First-principles data

## Y₃Zn₂Si₃ in No. 63
DFT (r2SCAN) results
Fermi-level DOS projected onto Y 4d orbitals (per eV per Y atom): 0.89
Fermi-level DOS projected onto Zn 3d orbitals (per eV per Zn atom): 0.019
Fermi-level DOS projected onto Si 3p orbitals (per eV per Si atom): 0.17

## CaAlSi₂ in No. 164
DFT (r2SCAN) results
Fermi-level DOS projected onto Ca 3d orbitals (per eV per Ca atom): 0.19
Fermi-level DOS projected onto Al 3p orbitals (per eV per Al atom): 0.022
Fermi-level DOS projected onto Si 3p orbitals (per eV per Si atom): 0.14

## La₂PtAl₃ in No. 194
DFT (r2SCAN) results
Fermi-level DOS projected onto La 5d orbitals (per eV per La atom): 0.98
Fermi-level DOS projected onto La 4f orbitals (per eV per La atom): 0.11
Fermi-level DOS projected onto Pt 5d orbitals (per eV per Pt atom): 0.28
Fermi-level DOS projected onto Al 3p orbitals (per eV per Al atom): 0.30

## Y₁₂Cr₅C₁₅ in No. 189
DFT (r2SCAN) results
Fermi-level DOS projected onto Y 4d orbitals (per eV per Y atom): 0.27
Fermi-level DOS projected onto Cr 3d orbitals (per eV per Cr atom): 0.19
Fermi-level DOS projected onto C 2p orbitals (per eV per C atom): 0.12

## SrIr2Ga3 in Cmcm
DFT (r2SCAN) results
Fermi-level DOS projected onto Sr 4d orbitals (per eV per Sr atom): 0.36
Fermi-level DOS projected onto Ir 5d orbitals (per eV per Ir atom): 0.41
Fermi-level DOS projected onto Ga 4s orbitals (per eV per Ga atom): 0.028
Fermi-level DOS projected onto Ga 4p orbitals (per eV per Ga atom): 0.23

## SrPdZn₂ in No. 160
DFT (r2SCAN) results
Fermi-level DOS projected onto Sr 4d orbitals (per eV per Sr atom): 0.53
Fermi-level DOS projected onto Pd 4d orbitals (per eV per Pd atom): 0.15
Fermi-level DOS projected onto Zn 3d orbitals (per eV per Zn atom): 0.008

## LaCoSn₅ in No. 123
DFT (r2SCAN) results
Fermi-level DOS projected onto La 5d orbitals (per eV per La atom): 0.33
Fermi-level DOS projected onto La 4f orbitals (per eV per La atom): 0.13
Fermi-level DOS projected onto Co 3d orbitals (per eV per Co atom): 0.64
Fermi-level DOS projected onto Sn 5s orbitals (per eV per Sn atom): 0.069
Fermi-level DOS projected onto Sn 5p orbitals (per eV per Sn atom): 0.26

## PaS₃ in No. 11
r2SCAN+rVV10 results
Fermi-level DOS projected onto Pa 6d orbitals (per eV per Pa atom): 0.079
Fermi-level DOS projected onto Pa 5f orbitals (per eV per Pa atom): 0.73
Fermi-level DOS projected onto S 3p orbitals (per eV per S atom): 0.014

## MgZrPd2Ga2 in P-3m1
DFT (r2SCAN) results
Fermi-level DOS projected onto Zr 4d orbitals (per eV per Zr atom): 1.32
Fermi-level DOS projected onto Pd 4d orbitals (per eV per Pd atom): 0.30
Fermi-level DOS projected onto Ga 4s orbitals (per eV per Ga atom): 0.031
Fermi-level DOS projected onto Ga 4p orbitals (per eV per Ga atom): 0.47

## FeRu₂O₆ in No. 136
r2SCAN+U results
Fermi-level DOS projected onto Fe 3d orbitals (per eV per Fe atom): 0.087
Fermi-level DOS projected onto Ru 4d orbitals (per eV per Ru atom): 0.54
Fermi-level DOS projected onto O 2p orbitals (per eV per O atom): 0.095

## Hg₄TeSe₂S in No. 121
r2SCAN+rVV10 results
Fermi-level DOS projected onto Hg 5d orbitals (per eV per Hg atom): 0.001
Fermi-level DOS projected onto Te 5s orbitals (per eV per Te atom): 0.00
Fermi-level DOS projected onto Te 5p orbitals (per eV per Te atom): 0.012
Fermi-level DOS projected onto Se 4p orbitals (per eV per Se atom): 0.010
Fermi-level DOS projected onto S 3p orbitals (per eV per S atom): 0.008

## FeRh₅ in No. 12
DFT (r2SCAN) results
Fermi-level DOS projected onto Fe 3d orbitals (per eV per Fe atom): 0.58
Fermi-level DOS projected onto Rh 4d orbitals (per eV per Rh atom): 1.05

## Y₄Rh in No. 6
DFT (r2SCAN) results
Fermi-level DOS projected onto Y 4d orbitals (per eV per Y atom): 0.96
Fermi-level DOS projected onto Rh 4d orbitals (per eV per Rh atom): 0.23

## MoCo₅Ga₄ in No. 123
DFT (r2SCAN) results
Fermi-level DOS projected onto Mo 4d orbitals (per eV per Mo atom): 0.60
Fermi-level DOS projected onto Co 3d orbitals (per eV per Co atom): 0.31
Fermi-level DOS projected onto Ga 4s orbitals (per eV per Ga atom): 0.009
Fermi-level DOS projected onto Ga 4p orbitals (per eV per Ga atom): 0.082

## YMg₇Ni₅ in No. 44
DFT (r2SCAN) results
Fermi-level DOS projected onto Y 4d orbitals (per eV per Y atom): 1.00
Fermi-level DOS projected onto Ni 3d orbitals (per eV per Ni atom): 0.50

## Pd₃Au₂Zn in No. 65
DFT (r2SCAN) results
Fermi-level DOS projected onto Pd 4d orbitals (per eV per Pd atom): 0.21
Fermi-level DOS projected onto Au 5d orbitals (per eV per Au atom): 0.11
Fermi-level DOS projected onto Zn 3d orbitals (per eV per Zn atom): 0.006

## Au₆ZnGa₂ in No. 12
DFT (r2SCAN) results
Fermi-level DOS projected onto Au 5d orbitals (per eV per Au atom): 0.083
Fermi-level DOS projected onto Zn 3d orbitals (per eV per Zn atom): 0.007
Fermi-level DOS projected onto Ga 4s orbitals (per eV per Ga atom): 0.13
Fermi-level DOS projected onto Ga 4p orbitals (per eV per Ga atom): 0.33

## CaEuAu2Bi2 in P3m1
r2SCAN+rVV10 results
Fermi-level DOS projected onto Ca 3d orbitals (per eV per Ca atom): 0.032
Fermi-level DOS projected onto Eu 5d orbitals (per eV per Eu atom): 0.055
Fermi-level DOS projected onto Eu 4f orbitals (per eV per Eu atom): 0.076
Fermi-level DOS projected onto Au 5d orbitals (per eV per Au atom): 0.014
Fermi-level DOS projected onto Bi 6s orbitals (per eV per Bi atom): 0.008
Fermi-level DOS projected onto Bi 6p orbitals (per eV per Bi atom): 0.066

## CuAgZnGa in No. 216
DFT (r2SCAN) results
Fermi-level DOS projected onto Cu 3d orbitals (per eV per Cu atom): 0.055
Fermi-level DOS projected onto Ag 4d orbitals (per eV per Ag atom): 0.040
Fermi-level DOS projected onto Zn 3d orbitals (per eV per Zn atom): 0.005
Fermi-level DOS projected onto Ga 4s orbitals (per eV per Ga atom): 0.080
Fermi-level DOS projected onto Ga 4p orbitals (per eV per Ga atom): 0.32

## TaNiPtZn in No. 216
DFT (r2SCAN) results
Fermi-level DOS projected onto Ta 5d orbitals (per eV per Ta atom): 1.20
Fermi-level DOS projected onto Ni 3d orbitals (per eV per Ni atom): 0.99
Fermi-level DOS projected onto Pt 5d orbitals (per eV per Pt atom): 0.36
Fermi-level DOS projected onto Zn 3d orbitals (per eV per Zn atom): 0.010

## Ba₂TiSe₃S in No. 71
r2SCAN+rVV10 results
Fermi-level DOS projected onto Ba 5d orbitals (per eV per Ba atom): 0.005
Fermi-level DOS projected onto Ti 3d orbitals (per eV per Ti atom): 0.030
Fermi-level DOS projected onto Se 4p orbitals (per eV per Se atom): 0.036
Fermi-level DOS projected onto S 3p orbitals (per eV per S atom): 0.076

## Mg₂In₅Bi in No. 55
DFT (r2SCAN) results
Fermi-level DOS projected onto In 5s orbitals (per eV per In atom): 0.14
Fermi-level DOS projected onto In 5p orbitals (per eV per In atom): 0.35
Fermi-level DOS projected onto Bi 6s orbitals (per eV per Bi atom): 0.041
Fermi-level DOS projected onto Bi 6p orbitals (per eV per Bi atom): 0.48

## HoIn₃ in No. 221
DFT (r2SCAN) results
Fermi-level DOS projected onto Ho 5d orbitals (per eV per Ho atom): 0.55
Fermi-level DOS projected onto In 5s orbitals (per eV per In atom): 0.14
Fermi-level DOS projected onto In 5p orbitals (per eV per In atom): 0.28

## CaEuPBr in No. 160
r2SCAN+rVV10 results
Fermi-level DOS projected onto Ca 3d orbitals (per eV per Ca atom): 0.010
Fermi-level DOS projected onto Eu 5d orbitals (per eV per Eu atom): 0.012
Fermi-level DOS projected onto Eu 4f orbitals (per eV per Eu atom): 0.76
Fermi-level DOS projected onto P 3p orbitals (per eV per P atom): 0.013
Fermi-level DOS projected onto Br 4p orbitals (per eV per Br atom): 0.003